Calculated properties

## Fe6AlGe (R-3m), (10-10) surface
r²SCAN results
work function: 4.30 eV